## a-Al2O3 slab with 7.2 surface OH per nm², reaction OH* + EtOH → OEt* + H2O (EtOH = ethanol), in-plane cell area 1.11 nm²
optB88-vdW//r2SCAN+rVV10 results
remark: r2SCAN+rVV10 missed its lab check on barriers; one patch of a glass that a learned potential made; the slab has a lower form
reaction barrier from the adsorbed state: 0.92 eV
ETS relative to the separated reactants: -0.25 eV

## otherwise clean GaN(11-20), reaction NH2* → NH* + H* (decomposition of an adsorbed fragment; the group's H moves to a surface N atom that is three or more bonds from its site, and its N atom bonds to a surface Ga atom that is two bonds from its site) at two bonded surface atoms (Ga-NH2 and N-H), 1.14 nm² cell
ωB97M-V//r2SCAN+rVV10 results
remark: r2SCAN+rVV10 missed its lab check on barriers
activation energy Ea: 1.94 eV
reverse barrier height Eb,rev: 0.16 eV

## (0001)-oriented β-Si3N4 with a mixed surface termination of F (6.0 per nm²) and NH (6.0 per nm²), etch step (*N)SiF3 + CHF3(g) → *N(CHF2) + SiF4(g) (CHF3 breaking the last Si-N back bond; once the site has reacted with 2 HF), 1.50 nm² slab cell
ωB97M-V//r2SCAN+rVV10 with a CCSD(T) cluster correction results
remark: r2SCAN+rVV10 missed its lab check on barriers; a lower path may exist
energy barrier from the adsorbed state: 3.63 eV
transition state energy with respect to the separated reactants: 3.27 eV
reverse activation barrier relative to the adsorbed products: 4.05 eV
effective activation energy Ea,eff (largest uphill climb from any state to a later one, desorption included): 3.63 eV

## otherwise H-covered Ge(111), reaction Cl* + H* → HCl(g) (recombinative desorption) at two neighbouring top atoms (Ge-Cl and Ge-H), 1.25 nm² cell
r2SCAN+rVV10 results
remark: this method missed its lab check on barriers; no saddle was found
activation energy Ea: 2.40 eV

## Si(001)-(2×1) with spectator H adatoms and a single Sb atom in the closest equivalent top-layer site without a direct bond to the reaction site, reaction Cl* + H* → HCl(g) (recombinative desorption) at the two atoms of one dimer (Si-Cl and Si-H), Sb without H, 2.36 nm² supercell
RPBE//r2SCAN+rVV10 results
remark: r2SCAN+rVV10 missed its lab check on barriers; the saddle may be that of another motion
activation energy Ea: 2.53 eV
Ea,rev (from adsorbed products): -0.01 eV
maximum uphill energy along the full pathway through desorption, from any state to any later one: 2.54 eV

## ZrO2 in the amorphous state, reaction Zr-O + H2O → Zr-OH + H-O of one molecule with one Zr-O bond, single typical site: bond length 2.05 Å, Zr under attack with 6 O neighbors, departing O with 3 Zr neighbors and angles to the bond of 99° and 125°
r2SCAN+rVV10 results
remark: barely checked against measurements; a learned potential made the glass; other bonds change too; probably about 0.2 eV too low, to judge by coupled cluster on molecules; the search is unsure in glasses with a metal; includes the molecule's move from another atom, where it may react more easily; the attacked bond doesn't fully break
ETS − E(lowest state of the molecule beside the bond): 0.89 eV

## amorphous HfO2 with 6.7 OH per nm², reaction O-[C4H12NSi]* + Hf(OtBu)4 → O-Hf(OtBu)3* + [C4H12NSi]OtBu (Hf(OtBu)4 = tetrakis(tert-butoxo)hafnium) at a full inhibitor layer of bis(dimethylamino)dimethylsilane (bound by SiMe2(NMe2)2 + H* → SiC4H12N* + C2H7N; 1.7 per nm²), less one molecule per cell,, 1.19 nm² cell
r2SCAN+rVV10 results
remark: not checked against measurements; crowded by its periodic images; from a constrained structure, not a true saddle; one patch of a glass that a learned potential made
reaction barrier from the adsorbed state: 1.30 eV

## Br-covered Si(001)-2×1, reaction H2(g) + Br* → H* + HBr(g) (exchange with a surface group; the two bonds swap partners) at a surface Si atom, 2.36 nm² cell
rev-vdW-DF2//r2SCAN+rVV10 results
remark: not checked against measurements
energy barrier measured from the adsorbed state: 1.95 eV
ETS relative to separated reactants: 1.92 eV
Ea,rev (from adsorbed products): 1.32 eV

## H-covered Ge(001)-2×1, with one C atom as the first atom's partner in its dimer, reaction H* + H* → H2(g) (recombinative desorption) at neighbouring atoms of two dimers in one row (Ge-H and Ge-H), 2.56 nm² cell
RPBE//r2SCAN+rVV10 results
remark: r2SCAN+rVV10 missed its lab check on barriers
activation energy Ea: 1.42 eV
Ea,rev (from adsorbed products): 0.37 eV

## OH-containing amorphous SiO2 (OH/Si molar ratio 1/6, cell composition Si36O75H6), reaction Si-OH + H2O → Si-OH + H2O of one molecule with one Si-OH bond, average of 3 typical bonds
r2SCAN+rVV10 results
remark: barely checked against measurements; the glass is a bond-switching model; probably about 0.2 eV too low, to judge by coupled cluster on molecules; at some sites it includes the molecule's move from another atom, where it may react more easily
ETS − E(lowest state of the molecule beside the bond): 1.27 eV

## amorphous SiO2 with 4.1 OH per nm², reaction O-H* + Si2Cl6 → O-Si(SiCl3)Cl2* + HCl (first ligand exchange; SiCl3 = trichlorosilyl), 1.45 nm² cell
ωB97M-V//r2SCAN+rVV10 with a CCSD(T) cluster correction results
remark: r2SCAN+rVV10 missed its lab check on barriers; one patch of a glass that a learned potential made
energy barrier measured from the adsorbed state: 0.95 eV
ETS relative to separated reactants: 0.13 eV
Ea,rev (from adsorbed products): 1.14 eV
maximum uphill energy along the full pathway through desorption, from any state to any later one: 0.95 eV

## clean (111) facet of Cu, reaction Hthd → C11H19O2* + H* (by C-H scission; Hthd = 2,2,6,6-tetramethyl-3,5-heptanedione (enol)), in-plane cell area 1.48 nm²
rev-vdW-DF2//r2SCAN+rVV10 results
remark: r2SCAN+rVV10 missed its lab check on barriers
reaction barrier from the adsorbed state: 1.46 eV
ETS relative to the separated reactants: 0.77 eV

## clean TiN(100), reaction HfCpCl3 → C5H4Cl3Hf* + H* (by C-H scission, with the H going to the surface's N; HfCpCl3 = trichloro(cyclopentadienyl)hafnium), in-plane cell area 1.16 nm²
optB88-vdW//r2SCAN+rVV10 results
remark: r2SCAN+rVV10 missed its lab check on barriers
reaction barrier from the adsorbed state: 1.08 eV
ETS relative to the separated reactants: -1.35 eV

## disordered RuO2 layer on Ru(0001), with 3.8 OH per nm² (a model of ruthenium's native oxide), reaction BuSH → SBu* + H* (by S-H scission; BuSH = butanethiol), 1.57 nm² cell
RPBE//r2SCAN+rVV10 results
remark: r2SCAN+rVV10 missed its lab check on barriers; its electronic state is in doubt; one patch of a glass that a learned potential made
reaction barrier from the adsorbed state: 0.25 eV
ETS relative to the separated reactants: 0.30 eV

## clean Si(001) 2×1, reaction AsH2C(CH3)3(g) → AsHC(CH3)3* + H* (dissociative adsorption) at neighbouring atoms of two dimers in one row (bare Ge and bare Ge), in-plane supercell area 2.36 nm²
HSE06-D3(BJ)//r2SCAN+rVV10 results
remark: r2SCAN+rVV10 missed its lab check on barriers; the path was followed in a higher electronic state
energy barrier measured from the adsorbed state: 0.72 eV
ETS relative to separated reactants: -0.84 eV
reverse barrier height Eb,rev: 1.12 eV

## hydrogen-covered 4H-SiC(0001), reaction H* + H* → H2(g) (recombinative desorption) at two neighbouring top atoms (Si-H and Si-H), in-plane supercell area 0.98 nm²
rev-vdW-DF2//r2SCAN+rVV10 results
remark: r2SCAN+rVV10 missed its lab check on barriers; a spin crossing wasn't calculated
activation energy Ea: 3.07 eV
maximum uphill energy along the full pathway through desorption, from any state to any later one: 3.13 eV